First-principles data

Formula  Space group  Case  Theory  Result
AgHgLiSiTe4  Pc, No. 7  -  DFT-PBEsol  average Te-site bond length (4 nearest neighbors) 2.703 Å
CoCsO2  Fd-3m, No. 227  -  DFT-PBEsol  net magnetic moment μ 0.4 μB per atom
Mn2S4Ti  Cm, No. 8  -1.6% biaxial strain parallel to (001)  PET-OMat-S (machine-learned potential)  strain energy per atom 2.522 meV per atom; mean biaxial stress (tension positive) -1.637 GPa
BaHfO6Pb2  P4mm, No. 99  -  DFT-HSE06  calculated bandgap energy 1.4 eV